intermetallic Ca2PdCuAl4 in Amm2 | DFT (PBEsol) | bulk modulus 63 GPa
ScLaO3 (scandium lanthanum oxide) in C2/c | r2SCAN meta-GGA | bulk modulus 158 GPa
La2CdO2 (lanthanum cadmium oxide) in I4/mmm | PET-OMat-S (machine-learned potential) | bulk modulus 48 GPa
Co2Ni2GeSi in P4mm | MACE-MPA-0 (machine-learned potential) | bulk modulus 175 GPa
Al2Te2BrI in Cm | PET-OMat-S+D3(BJ) (machine-learned potential) | bulk modulus 14 GPa
Ba3SrCu2O4Se2 in I4mm | SevenNet-0 (machine-learned potential) | bulk modulus 57 GPa
BaMo2O4 (barium molybdenum oxide) in Cmcm | PET-OMat-S (machine-learned potential) (remark: doubtful: it relaxed to a cell whose proportions differ from the given one's by over 8%) | bulk modulus 128 GPa
intermetallic HfWCu in P4/nmm | r2SCAN meta-GGA | bulk modulus 185 GPa
intermetallic Ti2TaSn in Fm-3m | DFT (PBEsol) | bulk modulus 150 GPa
HfTaGe (hafnium tantalum germanide) in Ima2 | MACE-MPA-0 (machine-learned potential) | bulk modulus 174 GPa
intermetallic ZrFe4Co in R3m | EAM (force field) | bulk modulus 202 GPa
LaBiO2I2 in P4mm | PET-OMAD-S (machine-learned potential) | bulk modulus 24 GPa
intermetallic Ni2Al3In in Pn-3m | HSE06 hybrid DFT | bulk modulus 112 GPa
intermetallic WMoAl10 in P312 | PET-OMat-S (machine-learned potential) | bulk modulus 143 GPa
Cs2Na3LiBiAs in Pm | DFT (PBEsol) | bulk modulus 13 GPa
intermetallic CaPdZnGa2 in I-4m2 | DFT (PBEsol) | bulk modulus 77 GPa
CdGa2O4 in P-42m | GFN1-xTB (tight binding) | bulk modulus 41 GPa
HgZnS2 (mercury zinc sulfide) in P3m1 | Stillinger-Weber (force field) | bulk modulus 87 GPa
Cd2Pb2SSe3 in P3m1 | SevenNet-0 (machine-learned potential) | bulk modulus 33 GPa
Pb4Cd2S3Se3 in C2/m | DFT (PBEsol) | bulk modulus 61 GPa
PbCd3Se2Te2 in Amm2 | DFT (PBEsol) | bulk modulus 39 GPa
CdZnSnSe4 (cadmium zinc tin selenide) in I-4 | PET-MAD-S 1.6 (machine-learned potential) | bulk modulus 33 GPa
Bi2VO5 (bismuth vanadium oxide) in Cmc2_1 | PET-OMat-S (machine-learned potential) | bulk modulus 46 GPa
ZrNi2Cu in P4/mmm | DFT (PBEsol) | bulk modulus 169 GPa